Calculated properties

- Nb5C4N (R-3m), under 10 GPa: DFT-PBEsol calculated band-gap energy 0.00 eV
- Lu2CN2O2 (P63/mmc): DFT-PBEsol cell volume per atom 13.0 Å³/atom